Calculated properties

With DFT-r2SCAN, we obtain for BaBiCs3Te3Zr in P21/c, monoclinic a formation enthalpy of -1.20 eV per atom.